C2 Mo3 N2 Ti1 in I4/mmm; DFT (PBEsol); formation energy from the elements: -0.48 eV atom⁻¹
CrIr2 in Fmmm; hybrid DFT (HSE06); formation energy from the elements: 0.24 eV atom⁻¹
Cu3 Fe1 in P4/mmm; DFT (LDA); formation energy from the elements: 0.23 eV atom⁻¹
Al3 Ni6 Ta2 Ti1 in Immm; DFT (PBEsol); formation energy from the elements: -0.53 eV atom⁻¹
KNaAg2Te2 in P-3m1; r2SCAN+rVV10 (remark: doubtful: it includes the strain energy of another functional's geometry); formation energy from the elements: -0.68 eV atom⁻¹
Al1 As1 B2 P2 in I-4m2; SevenNet-l3i5 (machine-learned potential); formation energy from the elements: -0.28 eV atom⁻¹
Heusler YAu2In in Fm-3m; RPA@r2SCAN; formation energy from the elements: -0.75 eV atom⁻¹
N6 Nb1 Ti1 Zr4 in P4mm; hybrid DFT (HSE06) (remark: doubtful: it includes the strain energy of another functional's geometry); formation energy from the elements: -1.68 eV atom⁻¹
Mg1 Se3 Sr2 in Immm; DFT (PBEsol); formation energy from the elements: -1.73 eV atom⁻¹
Al4 Cl4 S3 Se1 in P3m1; PET-OMAD-S+D3(BJ) (machine-learned potential); formation energy from the elements: -1.28 eV atom⁻¹
Pb3 Sn1 Te5 Zn1 in R3m; SG4; formation energy from the elements: -0.28 eV atom⁻¹
As1 Au1 K1 Rb1 in Ama2; OFR2; formation energy from the elements: -0.53 eV atom⁻¹
Pd2 Ta5 in I4/mmm; SOGGA; formation energy from the elements: -0.22 eV atom⁻¹
Al1 N4 Ru1 W2 in P3m1; DFT (PBEsol); formation energy from the elements: -0.33 eV atom⁻¹
Ir1 Sc2 Zn1 in Fm-3m; DFT (LDA); formation energy from the elements: -0.73 eV atom⁻¹
Ca1 F2 in Fm-3m, started as fluorite; PBEsol+D3; formation energy from the elements: -4.30 eV atom⁻¹; vs experiment: formation enthalpy -291.5 kcal/mol (298 K)